{"formula": "In₃AlO₆", "sg": "R3̄, no. 148", "xc": "a model fitted to full electron-phonon transport (PBEsol, on bands fitted to HSE06's)", "remark": "not converged", "optimal orientation-averaged p-type S²σ from a model fitted to full e-ph matrix elements [μW/(cm K²)]": 8.4}